According to vdW-DF2, H₂S adsorbed on the bare (111) facet of Rh (1.01 intact molecules per nm²) (remark: at best metastable, as a reacted form is lower in r2SCAN+rVV10) has a d_min(S_ads-Rh_surf) of 2.41 Å.